First-principles data

formula; symmetry; case; theory; result
HfAuGa; F-43m; -; PET-MAD-S 1.6 (machine-learned potential); "Poisson's ratio (Hill) 0.383; polycrystalline longitudinal elastic wave velocity vl 3.756 km/s; vt (polycrystal) 1.636 km/s; Debye temperature ΘD from the average sound velocity 202.6 K"
Ta2Nb5V5; P2/m; 1 + 1 superlattice; PET-OMat-S (machine-learned potential); mean atomic volume 16.5 Å^3/atom